Formula; Case; Method; Remark; Result
low-density non-crystalline InGaZnO4 (mass density 5.53 g/cm³); O atom (bonded to 1 Ga and 2 Zn at 1.84 to 1.97 Å), undefected host, quenched structure no. 8; HSE06 on r2SCAN geometries; "such values missed their lab check; a learned potential made the glass"; ¹⁷O NMR quadrupolar coupling parameter C_Q 5.56 MHz
a-InZnO (In:Zn = 1:1); "O atom (bonded to 2 In and 2 Zn; 3.48 Å from the defect) at interstitial H (charge -1; as a hydroxyl; nearest metals In at 2.7 Å, In at 2.7 Å, In at 2.9 Å, In at 3.1 Å and Zn at 3.1 Å)"; HSE06 on r2SCAN geometries; "such values missed their lab check; a learned potential made the glass; it may ionize in a larger cell; metals trap two of the electrons, and in HSE06 such forms are almost never as stable as charge +1; includes a lasting rearrangement of the glass"; ¹⁷O NMR quadrupolar coupling parameter C_Q -3.55 MHz
a-In–Ga–Zn–O with cation ratio In:Ga:Zn = 5:1:6; "O atom (neighbours Zn at 2.06 Å (which has 4 O), In at 2.09 Å (4 O), In at 2.12 Å (5 O); 2.04 Å from the defect) at an O vacancy (charge +2; the missing O was bonded to 4 In; nearest metals In at 1.8 Å, In at 2.2 Å, In at 2.2 Å, In at 2.8 Å and In at 3.6 Å)"; r2SCAN meta-GGA; "such values missed their lab check; a learned potential made the glass; includes a lasting rearrangement of the glass"; "¹⁷O NMR quadrupolar coupling parameter C_Q 5.41 MHz; electric field gradient asymmetry parameter 0.36"
amorphous In-Ga oxide (In:Ga = 3:1); "O atom (bonded to 1 In and 2 Ga; 2.94 Å from the defect) at interstitial H (charge -1; as a hydroxyl; nearest metals Ga at 2.4 Å, Ga at 2.5 Å, In at 2.7 Å, Ga at 2.8 Å and In at 3.0 Å)"; LAK on r2SCAN geometries; "such values missed their lab check; a learned potential made the glass; it may ionize in a larger cell; metals trap two of the electrons, and in HSE06 such forms are almost never as stable as charge +1; includes a lasting rearrangement of the glass"; ¹⁷O NMR quadrupolar coupling parameter C_Q 4.89 MHz
amorphous In-Ga-Zn oxide (In:Ga:Zn = 2:1:2); "O atom (bonded to 3 In and 1 Zn; 2.92 Å from the defect) at an O vacancy holding one H (charge -1; as H on metal; the missing O was bonded to 2 Ga and 1 Zn; nearest metals Zn at 1.7 Å, Ga at 1.8 Å, Ga at 2.6 Å, Zn at 2.9 Å and In at 3.2 Å)"; HSE06 on r2SCAN geometries; "such values missed their lab check; a learned potential made the glass; it may ionize in a larger cell; metals trap two of the electrons, and in HSE06 such forms are almost never as stable as charge +1; includes a lasting rearrangement of the glass"; ¹⁷O NMR quadrupolar coupling parameter C_Q 4.28 MHz
a-In–Ga–Zn–O with cation ratio In:Ga:Zn = 4:2:3; "O atom (bonded to 1 Ga and 3 Zn; 3.26 Å from the defect) at an O vacancy (charge 0; the missing O was bonded to 1 In, 1 Ga and 2 Zn; nearest metals Ga at 1.7 Å, Zn at 1.9 Å, Zn at 2.0 Å, In at 2.9 Å and Ga at 3.2 Å)"; LAK on r2SCAN geometries; "such values missed their lab check; a learned potential made the glass"; ¹⁷O NMR quadrupolar coupling parameter C_Q 2.31 MHz
In2O3 (amorphous); "O atom (bonded to 4 In; 3.06 Å from the defect) (the higher in coupling of 2 such) at an O vacancy holding two H (charge 0; as two H on metals; the missing O was bonded to 4 In; nearest metals In at 2.1 Å, In at 2.4 Å, In at 2.7 Å, In at 2.8 Å and In at 3.5 Å)"; r2SCAN meta-GGA; "such values missed their lab check; a learned potential made the glass; includes a lasting rearrangement of the glass"; "¹⁷O NMR quadrupolar coupling parameter C_Q 2.50 MHz; electric field gradient asymmetry parameter 0.28"